First-principles data

Compound, Symmetry, Theory, Result
Ba2SbCl3, Pnma, HSEsol, average volume per atom 30 Å3/atom
RbFeOF2, Ima2, r²SCAN+U, magnetic moment 0.0 μB/atom
matlockite-type strontium fluoroiodide, -, an optimally tuned hybrid with spin-orbit coupling, calculated bandgap energy 6.4 eV
SrFe2O2S2, P-3m1, "r²SCAN, by a search for non-collinear orders", net magnetisation with non-collinear spins allowed 0.00 μB per formula unit
Bi2GaAlO6, Cm, DFT-HSE06, calculated bandgap energy 3.1 eV
GdAgAu, I4mm, DFT-r2SCAN, modulus of rigidity 32 GPa; Young's modulus 86 GPa
Gd₂OCl₄, P2₁/m, DFT-r2SCAN, enthalpy of formation -2.9 eV/atom
Ag₂ZnSnS₄ (silver zinc tin sulfide), I4̄, HSE06 with spin-orbit coupling, "E_g,dir − E_g (HSE06+SOC) 0.00 eV; decrease in the HSE06 bandgap on including SOC 0.01 eV"
VSb2, I4/mcm, DFT-r2SCAN, enthalpy of formation -0.1 eV/atom
MgNb₂N₄, Cc, DFT-r2SCAN, enthalpy of formation -1.1 eV/atom
LuCoGa, Pnma, DFT-r2SCAN, enthalpy of formation -0.4 eV/atom
Co₃Se₂S, Cmme, DFT-r2SCAN, mass per unit volume 5.52 g/cc; formation energy with respect to competing phases 118 meV atom⁻¹; E_coh 3.95 eV/atom; total density of states (TDOS) at E_F 0.76 per eV per atom